crystal; symmetry; theory; formation energy [eV per atom]
SrCu2GeS2Se2; C2; PET-OMat-S (machine-learned potential); -0.72
CdBe2STe2; C222; PET-OMAD-S (machine-learned potential); -0.24
CdZr2N; R-3m; DFT-PBEsol; -1.08
CaAu2InS4; I-42m; DFT-r2SCAN; -0.79